First-principles data

Task: estimate the PBEsol result for atomic hydrogen adsorbed on the (111) surface of cubic cobalt metal (#225) (unreconstructed, with the B step (close-packed, with a triangular microfacet), on the vicinal (332) surface with terraces 11.3 Å wide, one H per 7.3 Å of step, with H at the step, in an hcp hollow, bonded to 2 Co of the terrace and 1 Co of the step's edge).
Answer: local magnetic moment on H 0.0 μB